Computed values

Within PBEsol, BaNi2As2 (C2/m) (-0.8% biaxial strain in the (001) plane) is found to have a maximum distance from Ni to its first-shell neighbors of 2.378 Å and a lattice strain Δd/d0 of the (001) planes of 0.596 %.

Within PBE, FePtPdNi (Pmm2) (+3.6% biaxial strain in the (001) plane) is found to have a maximum distance from Ni to its first-shell neighbors of 2.772 Å and a lattice strain Δd/d0 of the (001) planes of -4.385 %.

Pt7NiGe2Si6 (Pm) (-0.8% uniaxial strain along [100]) was studied in LDA, where its maximum distance from Ni to its first-shell neighbors equals 2.861 Å and its average lateral strain equals 0.266 %.

Within PBEsol, RuNi3Ge3Si (Pm) (+1.2% biaxial strain in the (001) plane) is found to have a maximum distance from Ni to its first-shell neighbors of 2.904 Å and a lattice strain Δd/d0 of the (001) planes of -1.133 %.

Within PBEsol, VNiCu (Imm2) (+1.5% uniaxial strain along [001]) is found to have a maximum distance from Ni to its first-shell neighbors of 2.565 Å and an average lateral strain of -0.417 %.

Ni5AuSn2 (Amm2) (-1.5% uniaxial strain along [010]) was studied in PBEsol (remark: doubtful), where its maximum distance from Ni to its first-shell neighbors equals 2.759 Å.

Ni5S8 (C2/m) (-1% biaxial strain in the (001) plane) was studied in PBE, where its maximum distance from Ni to its first-shell neighbors equals 2.632 Å and its lattice strain Δd/d0 of the (001) planes equals 0.658 %.

Within PBE, PtNiGeSi (Pmn21) (+3% uniaxial strain along [010]) is found to have a maximum distance from Ni to its first-shell neighbors of 3.181 Å and an average lateral strain of -1.162 %.

Co3NiSi8 (Pmmm) (+3% uniaxial strain along [100]) was studied in PBE, where its maximum distance from Ni to its first-shell neighbors equals 2.355 Å and its average lateral strain equals -0.840 %.

PtNiS2 (Pmmm) (-3% biaxial strain in the (001) plane) was studied in PBEsol, where its maximum distance from Ni to its first-shell neighbors equals 2.149 Å and its lattice strain Δd/d0 of the (001) planes equals 2.629 %.

Within PBE, TiMo2NiSi4 (Pm) (-2% uniaxial strain along [100]) is found to have a maximum distance from Ni to its first-shell neighbors of 2.558 Å and an average lateral strain of 0.719 %.

Within LDA, NiCrO4 (Cmcm) is found to have a maximum distance from Ni to its first-shell neighbors of 1.966 Å.

Ni3Cu3Sn2 (Amm2) (-2.4% biaxial strain in the (100) plane) was studied in PBE, where its maximum distance from Ni to its first-shell neighbors equals 2.751 Å and its lattice strain Δd/d0 of the (100) planes equals 2.241 %.

Within PBE, Mn2CoNi (Pmmm) (+2.25% biaxial strain in the (100) plane) is found to have a maximum distance from Ni to its first-shell neighbors of 2.579 Å and a lattice strain Δd/d0 of the (100) planes of -0.667 %.

Fe5Ni3 (C222) (+2% biaxial strain in the (001) plane) was studied in PBEsol, where its maximum distance from Ni to its first-shell neighbors equals 2.538 Å and its lattice strain Δd/d0 of the (001) planes equals -1.357 %.

PdNiGe2 (P2_1/m) (+1% biaxial strain in the (001) plane) was studied in PBE, where its maximum distance from Ni to its first-shell neighbors equals 2.936 Å and its lattice strain Δd/d0 of the (001) planes equals -1.202 %.